Within B3LYP-D4/C-PCM with no outer waters, the [Mo(OH)2(H2O)4]⁺ cation in water (octahedral, S = 3/2) is found to have a highest harmonic vibrational frequency of 3809 cm⁻¹.

Within B3LYP-D4/C-PCM with no outer waters, the [MoO2(C4H3O6)(OH)(H2O)]²⁻ dianion in the aqueous phase (distorted octahedral, singlet, ligand bound by 1 alcohol O and 1 carboxyl O, protonated at alcohol O; ligand, in any protonation state: L-tartrate) is found to have a highest harmonic vibrational frequency of 3809 cm⁻¹.

the monoanion [CoF2(OH)(H2O)]⁻ in water solution (tetrahedral, quartet) was studied in B3LYP-D4/C-PCM with no outer waters, where its highest harmonic vibrational frequency equals 3822 cm⁻¹.

Within B3LYP-D4/C-PCM with no outer waters, the monoanion [Zn(C2H5O7P2)(H2O)4]⁻ in water solution (octahedral, singlet, ligand bound by 2 phosphoryl O, protonated at alcohol O and phosphoryl O; ligand, in any protonation state: 1-hydroxyethane-1,1-diphosphonate) is found to have a highest harmonic vibrational frequency of 3829 cm⁻¹.

aqueous [Ru(NH3)5(H2O)]³⁺ (octahedral, doublet) was studied in B3LYP-D4/C-PCM with no outer waters, where its highest harmonic vibrational frequency equals 3797 cm⁻¹.

aqueous [InCl(OH)(H2O)4]⁺ (octahedral, singlet) was studied in B3LYP-D4/C-PCM with no outer waters, where its highest harmonic vibrational frequency equals 3806 cm⁻¹.

aqueous [Cu(C4H3O6)(H2O)3]⁻ (square pyramidal, doublet, ligand bound by 1 alcohol O and 1 carboxyl O, protonated at alcohol O; ligand, in any protonation state: L-tartrate) was studied in B3LYP-D4/C-PCM with no outer waters, where its highest harmonic vibrational frequency equals 3840 cm⁻¹.

Within B3LYP-D4/C-PCM with no outer waters, [TaO(C2H4NO2)2(OH)(H2O)](aq) (distorted pentagonal bipyramidal, singlet, ligand bound by 2 amine N and 2 carboxyl O; ligand, in any protonation state: glycinate) is found to have a highest harmonic vibrational frequency of 3828 cm⁻¹.

Within B3LYP-D4/C-PCM with no outer waters, the [Mn(OH)4]²⁻ dianion in the aqueous phase (tetrahedral, sextet) is found to have a highest harmonic vibrational frequency of 3813 cm⁻¹.

the [Au(CH4N2S)2]⁺ cation in water (linear, singlet, ligand bound by 2 S; ligand, in any protonation state: thiourea) was studied in B3LYP-D4/C-PCM with no outer waters, where its highest harmonic vibrational frequency equals 3670 cm⁻¹.

Within B3LYP-D4/C-PCM with no outer waters, the [Zn(CH2N5)(H2O)5]⁺ cation in water (octahedral, singlet, ligand bound by 1 ring N; ligand, in any protonation state: 5-aminotetrazolate) is found to have a highest harmonic vibrational frequency of 3828 cm⁻¹.

Within B3LYP-D4/C-PCM with no outer waters, the [MoO2(HPO4)(H2PO4)(OH)(H2O)]²⁻ dianion in the aqueous phase (distorted octahedral, singlet, ligand bound by 2 phosphoryl O, protonated at phosphoryl O ×3; ligand, in any protonation state: phosphate) is found to have a highest harmonic vibrational frequency of 3769 cm⁻¹.

Within B3LYP-D4/C-PCM with no outer waters, aqueous [Te(OH)6] (octahedral, singlet) is found to have a highest harmonic vibrational frequency of 3737 cm⁻¹.

the hydrated C10H9N2⁺ ion in solution (singlet, protonated at ring N; ligand, in any protonation state: 2,2′-bipyridine) was studied in B3LYP-D4/C-PCM with no outer waters, where its highest harmonic vibrational frequency equals 3424 cm⁻¹.

aqueous [Ru(CN)(H2O)5]²⁺ (octahedral, doublet, ligand bound by 1 C; ligand, in any protonation state: cyanide) was studied in B3LYP-D4/C-PCM with no outer waters, where its highest harmonic vibrational frequency equals 3800 cm⁻¹.

aqueous C9H7NO (singlet, protonated at phenolic O; ligand, in any protonation state: 8-hydroxyquinolinate) was studied in B3LYP-D4/C-PCM with no outer waters, where its highest harmonic vibrational frequency equals 3600 cm⁻¹.

Within B3LYP-D4/C-PCM with no outer waters, aqueous [In(HP2O7)(OH)(H2O)3]⁻ (octahedral, singlet, ligand bound by 2 phosphoryl O, protonated at phosphoryl O; ligand, in any protonation state: pyrophosphate) is found to have a highest harmonic vibrational frequency of 3812 cm⁻¹.

Within B3LYP-D4/C-PCM with no outer waters, the [Hf(C2H3O2)(OH)5]²⁻ dianion in the aqueous phase (distorted pentagonal bipyramidal, singlet, ligand bound by 2 carboxyl O; ligand, in any protonation state: acetate) is found to have a highest harmonic vibrational frequency of 3836 cm⁻¹.

Within B3LYP-D4/C-PCM with no outer waters, the hydrated C4H8NO4⁺ ion in solution (singlet, protonated at amine N and carboxyl O ×2; ligand, in any protonation state: iminodiacetate) is found to have a highest harmonic vibrational frequency of 3685 cm⁻¹.

Within B3LYP-D4/C-PCM with no outer waters, aqueous-phase [Ga(C3H6NO3)(H2O)4]2+ (octahedral, singlet, ligand bound by 1 amine N and 1 carboxyl O, protonated at alcohol O; ligand, in any protonation state: L-serinate) is found to have a highest harmonic vibrational frequency of 3792 cm⁻¹.

aqueous-phase [Ni(NH3)5(H2O)]2+ (triplet state, octahedral geometry) was studied in B3LYP-D4/C-PCM with no outer waters, where its highest harmonic vibrational frequency equals 3834 cm⁻¹.

Within B3LYP-D4/C-PCM with no outer waters, aqueous C3H8NO2⁺ (singlet, protonated at amine N and carboxyl O; ligand, in any protonation state: β-alaninate) is found to have a highest harmonic vibrational frequency of 3691 cm⁻¹.

Within B3LYP-D4/C-PCM with no outer waters, aqueous-phase [Co(C3H3N2)(H2O)5]2+ (octahedral, quintet, ligand bound by 1 ring N; ligand, in any protonation state: imidazole) (remark: a ligand is largely a radical, so the oxidation state is only formal) is found to have a highest harmonic vibrational frequency of 3830 cm⁻¹.

Within B3LYP-D4/C-PCM with no outer waters, aqueous [Ru(C4H5NO4)(H2O)3]⁺ (octahedral, doublet, ligand bound by 1 amine N and 2 carboxyl O; ligand, in any protonation state: iminodiacetate) is found to have a highest harmonic vibrational frequency of 3797 cm⁻¹.

Within B3LYP-D4/C-PCM with no outer waters, [VO(C3H2O4)(OH)(H2O)2](aq) (distorted octahedral, singlet, ligand bound by 2 carboxyl O; ligand, in any protonation state: malonate) is found to have a highest harmonic vibrational frequency of 3840 cm⁻¹.

Within B3LYP-D4/C-PCM with no outer waters, the [Pt(OH)(H2O)3]⁺ cation in water (square planar, S = 0) is found to have a highest harmonic vibrational frequency of 3781 cm⁻¹.

[WO(C4H4O5)(OH)2](aq) (distorted octahedral, singlet, ligand bound by 1 alcohol O and 2 carboxyl O, protonated at carboxyl O; ligand, in any protonation state: L-malate) was studied in B3LYP-D4/C-PCM with no outer waters, where its highest harmonic vibrational frequency equals 3768 cm⁻¹.

[Sb(C2H6O7P2)(OH)(H2O)](aq) (seesaw, singlet, ligand bound by 2 phosphoryl O, protonated at alcohol O and phosphoryl O ×2; ligand, in any protonation state: 1-hydroxyethane-1,1-diphosphonate) was studied in B3LYP-D4/C-PCM with no outer waters, where its highest harmonic vibrational frequency equals 3802 cm⁻¹.

the [RuF3(OH)2(H2O)]²⁻ dianion in the aqueous phase (octahedral coordination, spin doublet) was studied in B3LYP-D4/C-PCM with no outer waters, where its highest harmonic vibrational frequency equals 3796 cm⁻¹.

Within B3LYP-D4/C-PCM with no outer waters, the [Ru(C3H5NO2S)(H2O)3]⁺ cation in water (octahedral, doublet, ligand bound by 1 amine N, 1 carboxyl O and 1 thiol S; ligand, in any protonation state: L-cysteinate) is found to have a highest harmonic vibrational frequency of 3807 cm⁻¹.

the [Si(C2H3O2)2(OH)4]²⁻ dianion in the aqueous phase (octahedral, singlet, ligand bound by 2 carboxyl O; ligand, in any protonation state: acetate) was studied in B3LYP-D4/C-PCM with no outer waters, where its highest harmonic vibrational frequency equals 3835 cm⁻¹.

[Mn(HPO4)(H2O)5](aq) (octahedral, sextet, ligand bound by 1 phosphoryl O, protonated at phosphoryl O; ligand, in any protonation state: phosphate) was studied in B3LYP-D4/C-PCM with no outer waters, where its highest harmonic vibrational frequency equals 3832 cm⁻¹.